[r2SCAN meta-GGA] Mg-Pd-Cu compound MgPd15Cu4 [P4/mmm]: electrons per atom (filled shells, Pd 4d) = 9.4, band centre from the Fermi level (filled shells, Pd 4d) = -2.66 eV, electrons per atom (filled shells, Cu 3d) = 9.8, band centre from the Fermi level (filled shells, Cu 3d) = -2.07 eV
[r2SCAN meta-GGA] YFeRh4Ga2 [P4/mmm]: log moment slope with log volume = 0.46, hydrostatic bulk modulus = 177 GPa